Simulation summary

- Ni3O8Pt (P-3m1, No. 164): DFT (r2SCAN) (remark: doubtful: it includes the strain energy of another functional's geometry) formation energy -0.8 eV/atom
- La6MgSn (P4/mmm, No. 123): DFT (r2SCAN) formation energy -0.3 eV/atom
- MoSnTi (I4/mmm, No. 139): r2SCAN+D3(BJ) (remark: doubtful: it includes the strain energy of another functional's geometry) formation energy -0.2 eV/atom
- Rb2Si2Se5 (C2/c): DFT (r2SCAN) (remark: doubtful: it includes the strain energy of another functional's geometry) formation energy -1.0 eV/atom
- CaGa2La2Ni4 (C2/m, No. 12): DFT (r2SCAN) (remark: doubtful: it includes the strain energy of another functional's geometry) formation energy -0.5 eV/atom
- HgMgS3Zn (Imm2, No. 44): DFT-PBEsol formation energy -0.8 eV/atom
- Al6CrFe4 (Immm, No. 71): MACE-MPA-0 (machine-learned potential) formation energy -0.2 eV/atom
- AgCu (P4/mmm): r2SCAN+D4 formation energy 0.0 eV/atom
- Nb7Rh6 (R-3m, No. 166): DFT (r2SCAN) formation energy -0.4 eV/atom
- Hf2ZnC (R-3m): MS-B86bl (remark: doubtful: it includes the strain energy of another functional's geometry) formation energy -0.6 eV/atom
- F6GaIn (R-3, No. 148): DFT (r2SCAN) formation energy -2.9 eV/atom
- CdS5SeZn5 (P2, No. 3): r2SCAN+D3(BJ)-ATM formation energy -1.0 eV/atom
- As2Rb3 (C2/c, No. 15): MACE-MPA-0 (machine-learned potential) formation energy -0.4 eV/atom
- Au4LaNi4Y5 (P1, No. 1): DFT-PBEsol formation energy -0.7 eV/atom
- As2BaMnO8 (C2/m, No. 12): r2SCAN+rVV10 (remark: not the ground state) formation energy -2.0 eV/atom
- In2Lu5OSc (I4mm, No. 107): DFT (r2SCAN) formation energy -0.9 eV/atom
- Hf2Ir3Mg (P4/mmm, No. 123): DFT (LDA) (remark: doubtful: it includes the strain energy of another functional's geometry) formation energy -0.8 eV/atom
- Sr3SeTe2 (Immm): DFT-PBEsol formation energy -1.8 eV/atom
- Al5As6In2Sb (R3m, No. 160): DFT-PBEsol formation energy -0.3 eV/atom
- Cs2TiBr5I (I4mm): PET-MAD-S 1.6 (machine-learned potential) formation energy -1.8 eV/atom
- AsBa3In2P3 (Cm, No. 8): DFT-PBEsol formation energy -0.8 eV/atom
- F4LiV (Cmmm, No. 65): WC formation energy -3.0 eV/atom
- Co3Si7 (Im-3m, No. 229): DFT (r2SCAN) formation energy -0.2 eV/atom
- Hf3Ni2Ge4 (C2/m): PET-OMat-S (machine-learned potential) formation energy -0.6 eV/atom